{"formula": "bare Mo(110)", "case": "F atom (in F5W; bonded to W, and to Mo of the surface; one of 4 alike) of the adsorbed product of the step WF6 → WF5* + F*, coverage 0.89 per nm²", "xc": "RPBE ΔSCF on r2SCAN+rVV10 geometries", "remark": "not checked against measurements; the product may have lower forms", "F 1s binding energy plus the adsorbate-free surface's work function minus the 1s binding energy of F bonded to W in gaseous WF6 [eV]": -4.04}
{"formula": "gas-phase dissociation 1,3-C4F6⁺ → CF2CFCCF2⁺ + F", "case": "parent molecule: hexafluoro-1,3-butadiene", "xc": "ωB97M-V//ωB97X-D3(BJ)", "remark": "not checked against measurements", "E_diss at 0 K [eV]": 3.97}
{"formula": "Pca2₁ Hf0.5Zr0.5O2 with 6.25% Ga on cation sites, compensated by vacancies on 1.56% of O sites", "case": "(111) thin film, in-plane biaxial strain +2%, one Hf15Zr15Ga2O63 quasirandom supercell, homogeneous ferroelectric switching along the polar/spacer layer-exchange path", "xc": "HSE06 on r2SCAN+rVV10 geometries", "remark": "not checked against measurements; probably an upper bound", "ferroelectric switching barrier [meV per formula unit]": 27.8}
{"formula": "gas-phase reaction Ru(C2H5)Cp(CO)2 + cyclo[CH2SiH2CH2SiH2] → Ru(CH2SiH2CH2SiH2CH2CH3)Cp(CO)2", "case": "second reactant: a molecular model of a carbosilane ring of two Si; surface modeled: a low-k organosilicate", "xc": "PW6B95-D3(BJ)//ωB97X-D3(BJ)", "remark": "not checked against measurements", "H(products) − H(reactants) at 298 K [kJ/mol]": -83.5}